Within transition-state theory on RPBE with r2SCAN+rVV10's prefactor, an isolated Cu adatom on Pt(111) covered with 0.25 ML of C (remark: not checked against measurements; the added element's arrangement is assumed) is found to have a Γ_hop per path in the easiest direction at 25 °C of 2.3e+06 s⁻¹, a Γ_hop per path in the easiest direction at 100 °C of 4.1e+07 s⁻¹, a Γ_hop per path in the easiest direction at 250 °C of 1.1e+09 s⁻¹ and a Γ_hop per path in the easiest direction at 400 °C of 6.6e+09 s⁻¹.
Mo_Si at the C core of the 90° Shockley partial dislocation in silicon carbide (SiC) (space group F-43m, #216) (Burgers vector 1/6⟨112⟩, line along ⟨110⟩, glide plane (111), core structure: glide set, with the double-period reconstruction, one defect per 12.3 Å of line) was studied in dielectric-dependent r2SCAN hybrid on r2SCAN geometries (remark: the same calculation in r2SCAN missed its lab check in Si), where its defect–dislocation binding energy at midgap EF, q = 0 at the core and q = +1 in the bulk, positive for attraction equals 1.49 eV.
A recoiling Si atom in Si2N2O (sinoite structure, axes c < b < a, bonded to 3 N and 1 O, 200-atom cell at 0 K, kicked about 3° off the line of one of its bonds, away from that neighbour, 68° from pointing at a bonded neighbour, 81° from the c axis, on a line that passes 1.6 Å from the N atom 0.7 Å ahead, one trajectory after a recoil of 42.8 eV) was studied in r2SCAN molecular dynamics, where its distance of the primary knock-on atom (PKA) from its initial position at 36.58 fs equals 4.78 Å, its distance of the primary knock-on atom (PKA) from its initial position at 55.71 fs equals 5.43 Å, its distance of the primary knock-on atom (PKA) from its initial position at 83.59 fs equals 5.85 Å, its distance of the primary knock-on atom (PKA) from its initial position at 123.72 fs equals 6.16 Å, its distance of the primary knock-on atom (PKA) from its initial position at 184.6 fs equals 5.99 Å and its distance of the primary knock-on atom (PKA) from its initial position at 275.27 fs equals 5.78 Å.
the dissociation of adsorbed Al(CH3)ClF into adsorbed Al(CH3)Cl and F on the Al/Ru-terminated RuAl(110) surface was studied in r2SCAN+rVV10//rev-vdW-DF2 (remark: the same calculation in rev-vdW-DF2 missed its lab check; no saddle was found on the path; the slab's lower magnetic state isn't used; the top lies below the separated reactants or products), where its barrier along the proposed path, relative to the adsorbed reactant equals 0.45 eV and its apparent barrier along the proposed path, referenced to the gas-phase reactant equals -1.76 eV.
Within DFT-HSE06, N on O's site next to a vacancy of Al in rhombohedral LaAlO3 (space group R-3c) (in its lowest form at each charge) (remark: rough, as the host's stress is far from linear; the pair may not be bound; the supercell may bias an open shell's anisotropy; not checked against measurements) is found to have a minimum principal component of the elastic dipole tensor, charge state -3, Fermi level at the valence band maximum (positive for expansion) of 10.3 eV, a middle of the three eigenvalues of the elastic dipole P, charge state q = -3, Fermi level pinned at the VBM, P > 0 for expansion of 15.4 eV and a maximum eigenvalue of the elastic dipole tensor Pij for q = -3 and EF = E_VBM (positive = expansive) of 18.0 eV.
a bilayer of boron phosphide on MoSSe (Se-Mo-S from the bottom) in AbA Cb stacking (sites lettered from the bottom, anions in capitals, strained to a common lattice) was studied in rev-vdW-DF2 (remark: not checked against measurements; sensitive to the choice of valence shells), where its ΔE w.r.t. AbA Ba stacking equals -28.72 meV per unit cell and its distance from the top atomic plane of the lower layer to the bottom atomic plane of the upper layer equals 3.244 Å.
CO-precovered Mo(110) (10.7 CO per nm²) with adsorbed MoOCl4 (surface cell area 1.12 nm²) was studied in r2SCAN+rVV10//rev-vdW-DF2 (remark: a rough estimate, and no saddle; the path's top lies elsewhere), where its energy barrier for the molecule to penetrate the adlayer, relative to the gas phase equals 0.32 eV.
an O vacancy with added S near the interface of amorphous SiO2 on amorphous InGaZnO4 (6.4 Å into the amorphous InGaZnO4 from interface 1) was studied in DFT-HSE06 (remark: one site in one model; a metastable level; includes a wider rearrangement of the stack; an unsure charge correction; this method missed its lab check), where its (+3/+2) charge transition level above the a-InGaZnO4 VBM equals 1.00 eV.
Within HSE06 on r2SCAN geometries, an O atom (bonded to 4 In; to 3 In without the defect; 3.32 Å from the defect) at an O vacancy holding one H (charge +1; as H on metal; the missing O was bonded to 2 In and 1 Ga; nearest metals Ga at 2.0 Å, In at 2.3 Å, In at 2.7 Å, Zn at 3.7 Å and Ga at 3.8 Å) in amorphous In-Ga-Zn-O (In:Ga:Zn = 10:1:1) (remark: such values missed their lab check; a learned potential made the glass) is found to have a C_Q (e²qQ/h) of ¹⁷O of 5.81 MHz.
The reaction H(surface) + 1/2 F2(g) → F(surface) + 1/2 H2(g) on Ge(111) with one H on every top Ge atom after H→F exchange of 0.8 per nm² (1.25 nm² surface cell) was studied in RPBE//r2SCAN+rVV10 (remark: r2SCAN+rVV10 missed its lab check on metals), where its mean energy change of the reaction on going from zero to this coverage equals -3.04 eV.
A vacancy of O next to a vacancy of O in ZrSiO4 (space group I41/amd) (charge -3, spin 1/2, about C1 symmetry, nucleus: Si with 4 O at 1.59 to 1.64 Å, 3.21 Å from the atom with the most spin) was studied in DD-PBE0 on HSE06 geometries, where its integrated spin magnetization in the atom's Voronoi volume equals 0.006 electrons.
Within rev-vdW-DF2, a bilayer of SnSSe (Se-Sn-S from the bottom) on SnSSe (S-Sn-Se from the bottom) in AbC AcB stacking (atomic planes listed from the bottom, A/B/C for anions and a/b/c for cations) (remark: not checked against measurements) is found to have a VBM relative to the vacuum level above of -6.434 eV and an EC − E_vac,top of -5.737 eV.
Cl-precovered Ru(0001) (5.9 Cl per nm²) with adsorbed H2O (surface cell area 1.02 nm²) was studied in rev-vdW-DF2, where its net adsorbate charge (Bader partitioning of the electron density) equals 0.07 e, its work function change upon adsorption, ΔΦ equals -0.26 eV and its ω_max of the adsorbate (harmonic) equals 3564 1/cm.
B on Al's site next to Y on Al's site in wurtzite AlN (space group P63mc) (in its lowest form at each charge) was studied in DD-r2SCAN (remark: not checked against measurements), where its (0/1-) defect level above the top of the valence band equals 6.02 eV, its dε(0/-1)/dP, referenced to the VBM equals 18 meV/GPa and its linear pressure coefficient of E_CBM − ε(0/-1) equals 26 meV/GPa.
Within LAK on r2SCAN geometries, an O atom (bonded to 2 Ga and 1 Zn; 2.98 Å from the defect) at interstitial H (charge -1; as H on metal; nearest metals Zn at 1.6 Å, Zn at 1.7 Å, Zn at 2.8 Å, Ga at 3.0 Å and Zn at 3.1 Å) in amorphous Ga-Zn oxide (Ga:Zn = 2:1) (remark: such values missed their lab check; a learned potential made the glass; usually not the lowest form at this charge) is found to have a C_Q (e²qQ/h) of ¹⁷O of -5.79 MHz.
The reaction Zn-O + NH3 → Zn-NH2 + H-O of one molecule with one Zn-O bond in amorphous ZnSnO3 (at one 2.01 Å bond picked for a low transition state, with the attacked Zn bonded to 4 O, and the leaving O to 2 Sn and 1 Zn at angles of 98° and 132° to the bond) was studied in transition-state theory on r2SCAN+rVV10 (remark: not checked against measurements; a learned potential made the glass; other bonds change too; may be several orders of magnitude too high; the search is unsure in glasses with a metal; rough, as the saddle's unstable mode wasn't resolved; a higher saddle may lie on the way; no tunnelling or back reaction), where its log10 of the rate constant in s⁻¹ from the pre-reaction complex at 25 °C equals 3.9.